Within PBEsol, the band of the symmetric C-H stretch of CH3 bonded to C (mixed with the antisymmetric C-H stretch of CH2 bonded to C and N; one mode per cell) at the reacting site after the step (O)2Hf(NEtMe)2* + H2O → (O)2Hf(NEtMe)(OH)* + HNEtMe (earlier: Hf(NEtMe)4 binds at O-H and loses NEtMe as HNEtMe, then the grafted group loses NEtMe as HNEtMe to another O-H) on amorphous SiO2 with 4.1 OH per nm² (1.5 nm² cell) (remark: not checked against measurements; one small patch, and a learned potential made the glass; the product may have lower forms; rough, from few k-points) is found to have an infrared band strength per cell, summed over the two in-plane axes of 7.7 km/mol.